Computed values

We ran optB88-vdW//rev-vdW-DF2 on SiH3* on Si-terminated tetragonal MoSi2(112) with F* preadsorbed at 16.9 nm⁻² (1.24 nm² cell) (remark: the same calculation in rev-vdW-DF2 missed its lab check on clean surfaces; the surface itself rearranges; the layer rearranges into a higher form than its reference, and a lower one may exist; the layer has a lower arrangement that the search missed; may include a further rebuilding of the surface) and found that its formation energy (against SiH4(g) and H2(g)) is 0.28 eV and its change in adsorption energy from the clean surface (positive if weaker) is 1.08 eV.

When interstitial Ga near the interface of amorphous Al2O3 on amorphous InGa3Zn2O8 (6.8 Å into the amorphous InGa3Zn2O8 from interface 1, bonded to 4 O at charge +3, bonded to 1 In + 3 O at charge +1, Fermi level at the VBM of amorphous InGa3Zn2O8, against α-Ga) is calculated with r²SCAN (remark: one site in one model; includes a wider rearrangement of the stack; not checked against measurements), the formation energy (charge +2) is -2.86 eV.